First-principles data

r²SCAN run on double perovskite Eu2HoTaO6, for T = 600 K finished: cubic anharmonicity of the forces at classical thermal amplitudes as a percentage of the harmonic term = 23, four-phonon share of heat-carrying phonon scattering in per cent = 13, coherences' conductivity κC as a percentage of total lattice thermal conductivity = 26
r²SCAN run on orthorhombic Gd5Lu3O12 [No. 24], for T = 300 K finished: cubic anharmonicity of the forces at classical thermal amplitudes as a percentage of the harmonic term = 15, four-phonon share of heat-carrying phonon scattering in per cent = 3, coherences' conductivity κC as a percentage of total lattice thermal conductivity = 7
r2SCAN+rVV10 run on monoclinic VSe4 [No. 15], for T = 300 K finished: cubic anharmonicity of the forces at classical thermal amplitudes as a percentage of the harmonic term = 19, four-phonon share of heat-carrying phonon scattering in per cent = 10, coherences' conductivity κC as a percentage of total lattice thermal conductivity = 4
r²SCAN run on monoclinic LaSc3S6 [No. 11], for T = 300 K finished: cubic anharmonicity of the forces at classical thermal amplitudes as a percentage of the harmonic term = 17, four-phonon share of heat-carrying phonon scattering in per cent = 5, coherences' conductivity κC as a percentage of total lattice thermal conductivity = 10
r²SCAN run on rhombohedral Gd3InO6 [No. 148], for T = 300 K finished: cubic anharmonicity of the forces at classical thermal amplitudes as a percentage of the harmonic term = 16, four-phonon share of heat-carrying phonon scattering in per cent = 3, coherences' conductivity κC as a percentage of total lattice thermal conductivity = 4
r2SCAN+rVV10 run on rhombohedral VSb3Se8 [No. 166], for T = 300 K finished: cubic anharmonicity of the forces at classical thermal amplitudes as a percentage of the harmonic term = 18, four-phonon share of heat-carrying phonon scattering in per cent = 5, coherences' conductivity κC as a percentage of total lattice thermal conductivity = 2
r²SCAN run on orthorhombic Li2CdSiO4 [No. 62], for T = 300 K finished: cubic anharmonicity of the forces at classical thermal amplitudes as a percentage of the harmonic term = 17, four-phonon share of heat-carrying phonon scattering in per cent = 9, coherences' conductivity κC as a percentage of total lattice thermal conductivity = 6
r2SCAN+U run on trigonal BaCoOsO6 [No. 149], for T = 300 K finished: cubic anharmonicity of the forces at classical thermal amplitudes as a percentage of the harmonic term = 15, four-phonon share of heat-carrying phonon scattering in per cent = 8, coherences' conductivity κC as a percentage of total lattice thermal conductivity = 3
r²SCAN run on orthorhombic Pr2ZrS5 [No. 62], for T = 600 K finished: cubic anharmonicity of the forces at classical thermal amplitudes as a percentage of the harmonic term = 22, four-phonon share of heat-carrying phonon scattering in per cent = 6, coherences' conductivity κC as a percentage of total lattice thermal conductivity = 22
r²SCAN run on cubic SrZr3O4F6 [No. 225], for T = 600 K finished: cubic anharmonicity of the forces at classical thermal amplitudes as a percentage of the harmonic term = 18, four-phonon share of heat-carrying phonon scattering in per cent = 14, coherences' conductivity κC as a percentage of total lattice thermal conductivity = 36
r2SCAN+U run on orthorhombic NiTi2O5 [No. 63], for T = 600 K finished: cubic anharmonicity of the forces at classical thermal amplitudes as a percentage of the harmonic term = 20, four-phonon share of heat-carrying phonon scattering in per cent = 13, coherences' conductivity κC as a percentage of total lattice thermal conductivity = 21
r²SCAN run on orthorhombic TlCuZrSe3 [No. 63], for T = 300 K finished: cubic anharmonicity of the forces at classical thermal amplitudes as a percentage of the harmonic term = 23, four-phonon share of heat-carrying phonon scattering in per cent = 20, coherences' conductivity κC as a percentage of total lattice thermal conductivity = 19
r²SCAN run on monoclinic Cd2Si2As3P [No. 5], for T = 600 K finished: cubic anharmonicity of the forces at classical thermal amplitudes as a percentage of the harmonic term = 25, four-phonon share of heat-carrying phonon scattering in per cent = 22, coherences' conductivity κC as a percentage of total lattice thermal conductivity = 3
r2SCAN+rVV10 run on tetragonal Tl2MnSnTe4 [No. 121], for T = 300 K finished: cubic anharmonicity of the forces at classical thermal amplitudes as a percentage of the harmonic term = 22, four-phonon share of heat-carrying phonon scattering in per cent = 30, coherences' conductivity κC as a percentage of total lattice thermal conductivity = 18
r²SCAN run on AgGa5Se8 [C2], at 600 K finished: cubic anharmonicity of the forces at classical thermal amplitudes as a percentage of the harmonic term = 26, four-phonon share of heat-carrying phonon scattering in per cent = 23, coherences' conductivity κC as a percentage of total lattice thermal conductivity = 12
r²SCAN run on cubic CoPt3 [No. 221], for T = 600 K finished: cubic anharmonicity of the forces at classical thermal amplitudes as a percentage of the harmonic term = 23, four-phonon share of heat-carrying phonon scattering in per cent = 12, coherences' conductivity κC as a percentage of total lattice thermal conductivity = 5